ωB97M-V//ωB97X-D3(BJ) run on gas-phase dissociation n-Si4H10⁺ → SiH3SiHSiH2SiH3 + H⁺, parent molecule: tetrasilane (remark: not checked against measurements) finished: energy change on dissociation at 0 K = 8.37 eV